{"compound": "an O vacancy with added F near the interface of SiO2 on the polar faces of GaN", "system": "1.4 Å into the amorphous SiO2 from interface 2, the N face, (000-1), of GaN against SiO2", "method": "HISS", "remark": "one site in one model; its depth differs with its charge; the same calculation in HSE06 missed its lab check", "(+1/-1) charge transition level above the VBM of GaN [eV]": 3.81}
{"compound": "V_Ga near the Al2O3/(0001)-oriented GaN interface", "system": "0.8 Å from the Al2O3/Ga-face GaN(0001) interface (interface 1), on the GaN side", "method": "HSE06", "remark": "one site in one model; includes a wider rearrangement of the stack; this method missed its lab check", "(-2/-3) charge transition level above the VBM of GaN [eV]": 2.18}